Computed values

HfGeTe3 [Pnma] by r²SCAN+rVV10 → average Bader volume of Hf 14.8 Å^3, average Bader volume of Ge 25.4 Å^3, average Bader volume of Te 39.3 Å^3
CaCoGe3 [I4mm] by DFT-r2SCAN → average Bader volume of Ca 13.4 Å^3, average Bader volume of Co 15.0 Å^3, average Bader volume of Ge 20.2 Å^3
Co2B [I4/mcm] by DFT-r2SCAN → average Bader volume of Co 9.4 Å^3, average Bader volume of B 7.0 Å^3
CaY2Au3 [P4/mmm] by DFT-r2SCAN → average Bader volume of Ca 14.3 Å^3, average Bader volume of Y 15.3 Å^3, average Bader volume of Au 31.6 Å^3